compound & space group & system & functional & remark & result \\
\hline
trigonal InBP2 & P3m1, no. 156 & -0.75% biaxial strain parallel to (0001) & SCAN+rVV10 & - & density of states within about 0.2 eV of the Fermi level 0.112 states/eV per atom \\
rhombohedral Cu6Si & R-3m, no. 166 & - & MN15-L & - & density of states within about 0.2 eV of the Fermi level 0.268 states/eV per atom \\
tetragonal Li8Ge & I4/mmm, no. 139 & - & DFT-r2SCAN & - & density of states within about 0.2 eV of the Fermi level 0.289 states/eV per atom \\
Mo4Ir2PtAg & Pmm2 & +2.25% biaxial strain in the (001) plane, other dimensions held & DFT-PBEsol & - & density of states within about 0.2 eV of the Fermi level 0.605 states/eV per atom; energy relative to the unstrained cell 31.16 meV/atom; mean in-plane stress, positive in tension 14.34 GPa \\
trigonal Ti2SnS3Se3 & P3m1, no. 156 & ε_[1-100] = -1.5%, uniaxial & r2SCAN+rVV10 & - & density of states within about 0.2 eV of the Fermi level 0.136 states/eV per atom; energy relative to the unstrained cell 2.034 meV/atom; uniaxial stress, positive in tension -1.900 GPa \\
tetragonal Mn2Fe3Al & P4/mmm, no. 123 & - & OFR2 & - & density of states within about 0.2 eV of the Fermi level 0.702 states/eV per atom; spin polarisation near the Fermi level 83.68 %; largest spin moment on one atom 2.139 μB \\
MgZnIn2 & R-3m & - & AM05 & doubtful: the k-mesh, or the interpolation on it, may be too coarse & density of states within about 0.2 eV of the Fermi level 0.318 states/eV per atom \\
tetragonal V3NbCo2 & P4/mmm, no. 123 & - & DFT-PBEsol & - & density of states within about 0.2 eV of the Fermi level 1.466 states/eV per atom; spin polarisation near the Fermi level 14.36 %; largest spin moment on one atom 0.772 μB; shear modulus (Hill average) 24.19 GPa; Young's modulus (Hill average) 69.65 GPa; elastic constant C11 235.8 GPa \\
cubic HfZrIr6B & F-43m, no. 216 & - & rSCAN & - & density of states within about 0.2 eV of the Fermi level 0.372 states/eV per atom \\
monoclinic FeAu2Ag6 & C2/m, no. 12 & - & DFT (LDA) & - & density of states within about 0.2 eV of the Fermi level 0.662 states/eV per atom; spin polarisation near the Fermi level -57.45 %; largest spin moment on one atom 2.910 μB \\
tetragonal RhPdAs & P4/nmm, no. 129 & ε_[100] = -0.8%, uniaxial & DFT-r2SCAN & - & density of states within about 0.2 eV of the Fermi level 0.144 states/eV per atom; energy relative to the unstrained cell 0.378 meV/atom; uniaxial stress, positive in tension -1.042 GPa \\
hexagonal Ti3Ru3GeSi2 & P-62m, no. 189 & - & DFT-r2SCAN & - & density of states within about 0.2 eV of the Fermi level 0.534 states/eV per atom \\
cubic PtLi7 & Fm-3m, no. 225 & +1% biaxial strain parallel to (001) & LDA (VWN) & doubtful: the k-mesh, or the interpolation on it, may be too coarse & density of states within about 0.2 eV of the Fermi level 0.361 states/eV per atom \\
rhombohedral CrAs2Se6 & R3, no. 146 & lattice fixed to that of CrP2Se6 & rev-vdW-DF2 & - & density of states within about 0.2 eV of the Fermi level 0.608 states/eV per atom; spin polarisation near the Fermi level 51.91 %; largest spin moment on one atom 2.531 μB \\
hexagonal Mn2InN & P63/mmc, no. 194 & - & DFT (LDA) & not the ground state & density of states within about 0.2 eV of the Fermi level 0.947 states/eV per atom; spin polarisation near the Fermi level -31.18 %; largest spin moment on one atom 1.209 μB \\
trigonal Pt2Al3 & P-3m1, no. 164 & applied [0001]–[1-100] shear of +0.75% & DFT-r2SCAN & - & density of states within about 0.2 eV of the Fermi level 0.165 states/eV per atom; energy relative to the unstrained cell 0.240 meV/atom; shear stress 0.652 GPa \\
cubic TaRhNi4 & F-43m, no. 216 & (111)-plane biaxial strain: +2%, cell clamped out of plane & r2SCAN-L & - & density of states within about 0.2 eV of the Fermi level 1.152 states/eV per atom \\
cubic NbRuCo4 & F-43m, no. 216 & - & rSCAN & - & density of states within about 0.2 eV of the Fermi level 0.780 states/eV per atom; spin polarisation near the Fermi level -37.69 %; largest spin moment on one atom 1.813 μB \\
hexagonal Zr3Rh2Ga4 & P-6, no. 174 & 8 GPa & rVV10 & - & density of states within about 0.2 eV of the Fermi level 0.325 states/eV per atom \\
tetragonal SrZn2Ga2 & P4/nmm, no. 129 & - & DFT-r2SCAN & - & density of states within about 0.2 eV of the Fermi level 0.321 states/eV per atom \\
PtO & P63mc & - & DFT-r2SCAN & - & density of states within about 0.2 eV of the Fermi level 0.642 states/eV per atom; mean Fermi velocity 4.204 10⁵ m/s; energy relative to the P42/m structure 476.9 meV/atom \\
GdNiO2 & P4/mmm & at 12 GPa & DFT (LDA) & - & density of states within about 0.2 eV of the Fermi level 0.358 states/eV per atom; mean Fermi velocity 4.342 10⁵ m/s; spin polarisation near the Fermi level -14.32 %; largest spin moment on one atom 6.806 μB \\
PdSi & P63/mmc & at 3 GPa & DFT (LDA) & - & density of states within about 0.2 eV of the Fermi level 0.441 states/eV per atom; mean Fermi velocity 7.343 10⁵ m/s; enthalpy relative to the Pnma structure 173.0 meV/atom \\
IrRuZnGa & F-43m & -1% biaxial strain in the (110) plane & DFT-r2SCAN & - & density of states within about 0.2 eV of the Fermi level 0.869 states/eV per atom; mean Fermi velocity 4.631 10⁵ m/s; energy relative to the unstrained cell 3.651 meV/atom; mean in-plane stress, positive in tension -4.272 GPa \\